Calculated properties

Task: estimate the PBE+D3(BJ) result for Hg7SSe6 (Imm2).
Answer: formation energy from the elements -0.3 eV per atom

Q: What does PBE+D3(BJ) give for AlNbAs2Cl2 (P2/m)?
A: The formation energy from the elements is -0.5 eV per atom.

Task: estimate the PET-OMat-S (machine-learned potential) result for Ni9PdFeMn (P4mm).
Answer: formation energy from the elements -0.1 eV per atom

Q: What does LDA give for CdTiO2S (P4/mmm)?
A: The formation energy from the elements is -2.1 eV per atom.

Task: estimate the PBEsol result for RhCu3Al8 (C2).
Answer: formation energy from the elements -0.3 eV per atom

Q: What does PBE+D3(BJ) give for InSb3Se2Te4 (Cm)?
A: The formation energy from the elements is -0.2 eV per atom.

Q: What does PBE give for Cu2CrPr3 (I41/amd)?
A: The formation energy from the elements is 0.1 eV per atom.

Q: What does PBEsol give for In2O3 (Pbcn)?
A: The formation energy from the elements is -1.6 eV per atom.
In experiments on In2O3 (Ia-3), the formation enthalpy is -1.9371 eV/atom.

Task: estimate the rVV10 result for MoTi2Se6 (C2/m).
Answer: formation energy from the elements -0.8 eV per atom

Task: estimate the r2SCAN+SOC result for W5Hf3N8 (Pmm2) (remark: doubtful: it includes the strain energy of another functional's geometry).
Answer: formation energy from the elements -0.8 eV per atom

Q: What does revTPSS give for AlGaInP3 (P3m1)?
A: The formation energy from the elements is -0.3 eV per atom.

Q: What does MACE-MPA-0 (machine-learned potential) give for Sr2YRuO6 (R-3)?
A: The formation energy from the elements is -2.6 eV per atom.

Q: What does PBE give for VCo3Li2O8 (R-3m) (remark: doubtful: it includes the strain energy of another functional's geometry)?
A: The formation energy from the elements is -1.6 eV per atom.

Q: What does PBEsol give for CuBr-V?
A: The formation energy from the elements is -0.3 eV per atom.
In experiments on CuBr (F-43m), the formation enthalpy is -104 kJ/mol (298 K).

Q: What does revTPSS give for InSi2TaO8 (I-4m2) (remark: doubtful: it includes the strain energy of another functional's geometry)?
A: The formation energy from the elements is -2.5 eV per atom.

Task: estimate the r2SCAN result for RuTiPb2O6 (P4/mmm) (remark: doubtful).
Answer: formation energy from the elements -1.8 eV per atom

Q: What does LDA give for FeMo (P4/mmm) (remark: doubtful: it includes the strain energy of another functional's geometry)?
A: The formation energy from the elements is 0.2 eV per atom.

Task: estimate the SevenNet-l3i5 (machine-learned potential) result for ordered Ga0.5Al0.5N (Cm) (Cm order with 50% unlike pairs).
Answer: formation energy from the elements -1.0 eV per atom

Q: What does PBEsol give for SrTi2HfO6 (P4/mmm) (remark: doubtful: it includes the strain energy of another functional's geometry)?
A: The formation energy from the elements is -2.8 eV per atom.

Q: What does PBE give for ordered Hf0.5Zr0.5N (P4/mmm)?
A: The formation energy from the elements is -1.8 eV per atom.

Task: estimate the r2SCAN result for PdCoSi2 (Pmc21) (remark: doubtful: it includes the strain energy of another functional's geometry).
Answer: formation energy from the elements -0.5 eV per atom

Task: estimate the MACE-MPA-0 (machine-learned potential) result for AlInTi4N2 (P-6m2).
Answer: formation energy from the elements -1.2 eV per atom

Task: estimate the RPBE result for ordered W0.75Mo0.25 (P2/m) (remark: doubtful: it includes the strain energy of another functional's geometry).
Answer: formation energy from the elements 0.0 eV per atom

Task: estimate the PBE+D3 result for Sn2Cu3Ag3 (Pmm2) (remark: doubtful: it includes the strain energy of another functional's geometry).
Answer: formation energy from the elements 0.0 eV per atom